According to MACE-MPA-0 (machine-learned potential), Sn₂Te₃S (space group R3̄m) has a formation energy per atom of -0.17 eV per atom.